DFT results

Q: What does PBEsol on HSE06 geometries give for the point defect K_{Al} in 2H-AlN (charge -1, spin 1/2, about Cs symmetry, nucleus: Al with 4 N at 1.86 to 1.89 Å, 1.88 Å from the atom with the most spin, mean of 2 alike) (remark: the isotropic part lacks core polarization)?
A: The isotropic component of the aluminum-27 hyperfine interaction is -19.5 MHz and the ²⁷Al dipolar hyperfine coupling b (A∥ = a_iso + 2b) is 0.55 MHz.